{"compound": "MgGa2Al2", "space_group": "I4/mmm", "system": "(100)-oriented surface, 8.2 Å thick film", "method": "HISS", "calculated band gap [eV]": 0.00}
{"compound": "Li2YLuPt2Ge2", "space_group": "P-4m2", "method": "ωB97X", "calculated band gap [eV]": 4.48}
{"compound": "Ti3Te2", "space_group": "I4/mmm", "system": "two-dimensional crystal, 2-layer-thick film", "method": "r2SCAN+D3(BJ)", "calculated band gap [eV]": 0.00}
{"compound": "Cd4HgS3Te2", "space_group": "Cm", "method": "HISS", "calculated band gap [eV]": 1.30}
{"compound": "Zr2TiAu", "space_group": "P4/mmm", "method": "BEEF-vdW", "calculated band gap [eV]": 0.00}
{"compound": "Mg4ZnNi3O8", "space_group": "P-6m2", "method": "HSE06", "calculated band gap [eV]": 2.78}
{"compound": "CdSbI", "space_group": "P21/m", "system": "two-dimensional crystal, 1 ML", "method": "LDA", "calculated band gap [eV]": 0.29}
{"compound": "Ba3AlO", "space_group": "Pm-3m", "method": "r2SCAN-L", "calculated band gap [eV]": 0.00}